Computed values

the reaction CH3C(N)NC* → CH3CN* + CN* on Ir(111) / RPBE//rev-vdW-DF2 / activation barrier relative to the adsorbed reactant 0.82 eV
Al(111) surface carrying 14.5 adsorbed chlorine atoms per nm², with no termination before adsorption, reaction HCl(g) → Cl(surface) + 1/2 H2(g), surface unit cell of 0.83 nm² / rev-vdW-DF2//r²SCAN+rVV10 (remark: r2SCAN+rVV10 missed its lab check; a rebuilt layer, which a real surface needn't reach) / mean ΔE_rxn from zero up to this coverage -1.32 eV